Within r²SCAN with HSE06's shift, a-Te-In-Ge-S (19 at.% In, 10 at.% Ge and 6 at.% S, balance Te) (remark: a learned potential made the glass; this method failed a lab check: Tauc gap, between like materials) is found to have a calculated Tauc gap of 0.693 eV.